compound & space group & system & theory & atomic volume [A^3/atom] \\
\hline
BaSrZr2O6 & Amm2 & -3% biaxial strain in the (010) plane & GGA-PBE & 14.3 \\
CdZn3Te4 & P-4m2 & - & Stillinger-Weber (force field) & 29.7 \\